Calculated properties

Task: estimate the r²SCAN+SOC result for TiV4Mn5 in P4/mmm.
Answer: magnetocrystalline anisotropy K -0.0098 MJ/m³ and magneto-crystalline anisotropy energy E_MCA -0.0009 meV per magnetic atom

Task: estimate the r²SCAN+rVV10 and r²SCAN result for C6H12Cl2GeSe2 in Cmc21.
Answer: electron effective mass including polaronic renormalisation 3.7 mₑ

Q: What does HSE06+SOC give for negative charge carriers (e⁻) in half-Heusler SnPtTi?
A: The thermoelectric power (TEP) at 600 K with doping of 1e+18 per cubic centimetre is -724 μV K⁻¹, the thermoelectric power (TEP) at 600 K with doping of 1e+19 per cubic centimetre is -526 μV K⁻¹, the thermoelectric power (TEP) at 600 K with doping of 1e+20 per cubic centimetre is -329 μV K⁻¹ and the thermoelectric power (TEP) at 600 K with doping of 1e+21 per cubic centimetre is -154 μV K⁻¹.

Q: What does r²SCAN+rVV10 give for Rh2CuF11 in Iba2?
A: The magnetisation μ_0M is 0.24 T.

Q: What does r²SCAN+SOC give for RhCo2Cr in I-4m2?
A: The orbital moment μ_L of Rh for spins parallel to the c axis is 0.047 μ_B and the m_orb(Rh) for M ∥ a is 0.048 μ_B.

Q: What does r²SCAN+SOC give for hole carriers in Bi4Mg5Ca in P-3m1 (remark: The undoped crystal's own electrons and holes change the coefficient by 10 μV/K or more up to 10¹⁹ per cm³ at 300 K, up to 10²⁰ at 600 K and up to 10²⁰ at 900 K, and the second set's often at heavier doping and lower temperature too. Those values, of which some even have their sign reversed, hang on the gap, and on giving electrons and holes the same relaxation time. r2SCAN usually makes a gap too narrow. HSE06 gives these bands no gap)?
A: The maximum S²σ/τ at 600 K is 8.2 ×10¹⁰ W/(m K² s) and the maximum S²σ/τ at 900 K is 14 ×10¹⁰ W/(m K² s).

Q: What does r²SCAN+SOC give for Cr2AgAu9 in P4/mmm?
A: The magnetocrystalline anisotropy K is 0.22 MJ/m³ and the magneto-crystalline anisotropy energy E_MCA is 0.14 meV per magnetic atom.

Q: What does r²SCAN give for PtPd3 in I4/mmm?
A: The principal EFG component V_zz at the Pt site is 0.70 ×10²¹ V/m² and the quadrupole asymmetry parameter for platinum is 0.00.

Q: What does r²SCAN with HSE06 band edges give for Mg on Sc's site in Sr2Sc2(B2O5)(BO3)2 in P-1 (in the growth that favours it most) (remark: further charges may be stable)?
A: The formation energy with the Fermi level at midgap is -0.28 eV.

Task: estimate the r²SCAN result for Au6TiSc in Pmm2.
Answer: Curie temperature T_C 62 K, magnetic transition temperature from mean-field theory (MFT) 93 K and Weiss temperature θ_W 93 K

Task: estimate the r²SCAN with HSE06 band edges result for the Hf_Sr defect in Ruddlesden-Popper HfSr2O4 in I4/mmm (in the growth regime where the defect forms most readily) (remark: further charges may be stable; The perfect crystal gains by a distortion that a defect or a carrier set off in another calculation, so it is probably unstable at 0 K, and these numbers are for the undistorted form; From another starting structure this defect rearranged the whole cell, so a lower form exists, its energies are upper limits, and its levels may be wrong).
Answer: energy of formation for net charge +1 with the electron chemical potential at the VBM -1.74 eV

Q: What does r²SCAN+rVV10 give for a cubic indium phosphide (110)/silica(100) [I-42d] junction?
A: The ideal work of separation (W_sep) is 0.63 J m-2 and the interface dipole is -0.26 eV.

Task: estimate the r²SCAN result for AuNbTi2N in P4/mmm.
Answer: principal EFG component V_zz at the Au site 7.63 ×10²¹ V/m², quadrupole asymmetry parameter for gold 0.00, abs(C_Q) for Au 101 MHz and highest ν_NQR(Au) 50.4 MHz

Task: estimate the r²SCAN+SOC result for TcK2Br4Cl2 in C2/m.
Answer: local orbital moment on Tc with [0.84 0 1] as the spin quantisation axis 0.037 μ_B, local orbital moment on Tc with [0 1 0.04] as the spin quantisation axis 0.000 μ_B, local orbital moment on Br with [0 1 0.04] as the spin quantisation axis 0.004 μ_B and local orbital moment on Cl with [0 1 0.04] as the spin quantisation axis 0.005 μ_B

Task: estimate the r²SCAN result for 197Au Mössbauer spectroscopy of AuCu7Pd4 in P-3m1.
Answer: electric quadrupole splitting at the gold nucleus 0.17 mm/s, principal EFG component V_zz at the Au site 1.61 ×10²¹ V/m² and quadrupole asymmetry parameter for gold 0.00

Task: estimate the r²SCAN result for IrRhTi6 in Cmmm.
Answer: principal EFG component V_zz at the Ir site 26.0 ×10²¹ V/m², quadrupole asymmetry parameter for iridium 0.02, abs(C_Q) for Ir 513 MHz and highest ν_NQR(Ir) 256 MHz

Q: What does r²SCAN+SOC give for AsTe in P-3m1 (remark: The undoped crystal's own electrons and holes change the coefficient by 10 μV/K or more up to 10¹⁹ per cm³ at 300 K, up to 10²⁰ at 600 K and up to 10²⁰ at 900 K, and the second set's often at heavier doping and lower temperature too. Those values, of which some even have their sign reversed, hang on the overlap, and on giving electrons and holes the same relaxation time. r2SCAN can close a real gap)?
A: The intrinsic Seebeck coefficient at 600 K is -24 μV K⁻¹ and the intrinsic Seebeck coefficient at 900 K is -39 μV K⁻¹.

Task: estimate the r²SCAN result for 189Os Mössbauer spectroscopy of OsBa3O6 in P-1.
Answer: Os quadrupole interaction eQV_zz -12.29 mm/s, principal EFG component V_zz at the Os site -17.3 ×10²¹ V/m² and quadrupole asymmetry parameter for osmium 0.08

Q: What does r²SCAN with HSE06 band edges give for the Al_Sn defect in SnBiSbO6 in P-31c (in the growth regime where the defect forms most readily) (remark: further charges may be stable)?
A: The energy of formation for net charge +1 with the electron chemical potential at the VBM is 2.56 eV.

Task: estimate the r²SCAN result for SnRhRuHf in I-4m2.
Answer: net magnetization 0.00 Bohr magnetons per atom

Q: What does r²SCAN+SOC give for TiVAs2 in P-3m1?
A: The magnetocrystalline anisotropy K is 0.086 MJ/m³ and the magneto-crystalline anisotropy energy E_MCA is 0.037 meV per magnetic atom.

Q: What does r²SCAN+rVV10 give for Cs6Br5 in C2/m?
A: The V/N is 51.7 Å³ per atom.

Q: What does r²SCAN with HSE06 band edges give for interstitial Ti in zinc-blende CdS in F-43m (in the growth that favours it most) (remark: further charges may be stable)?
A: The energy of formation for net charge +2 with the electron chemical potential at the VBM is -0.62 eV.

Task: estimate the r²SCAN+rVV10 and r²SCAN result for AlPS4 in P-42c.
Answer: effective mass of the hole polaron 1.8 mₑ